Computed values

Sc2Fe3Al in P63/mmc by PBEsol → total magnetic moment per atom 0.5 μB per atom
TaPt in #51, aluminum replacing platinum, 1 in 16 by HSEsol → density of states N(E) averaged over approximately E_F ± 0.4 eV 0.568 states/eV per atom
Hf₆ZrN₇ in #12 by r2SCAN → density of states N(E) averaged over approximately E_F ± 0.4 eV 0.302 states/eV per atom
(001) LaNiGe₂ surface in #63, 6.3 Å film by r2SCAN → electron work function 3.8 eV
GeSeTe in #24 by evGW0@PBEsol → lowest photon energy hν with α ≥ 10 μm⁻¹ 2.136 eV, optical reflectivity at a wavelength of 589 nm 39.89 %, refractive index n (λ = 589 nm) 4.396, optical extinction coefficient at a wavelength of 589 nm 0.371, refractive index n (λ = 193 nm) 1.857, optical extinction coefficient at a wavelength of 193 nm 2.228
NbS (niobium(II) sulfide) in #156, vanadium replacing niobium, 1 in 18 by PBEsol → substitutional energy 0.2 eV
CrMnSe₄ in #10, 2D sheet, 2 layers by HSE06 → density of states N(E) averaged over approximately E_F ± 0.2 eV 0.220 states/eV per atom, near-E_F spin polarization 45.22 %, largest local spin magnetic moment μ_spin 3.640 μ_B
(111) Zr₃Sn surface in #221, 7.6 Å film by HSE06 (remark: doubtful: it includes the strain energy of another functional's geometry) → surface energy per unit area 1.5 J m⁻²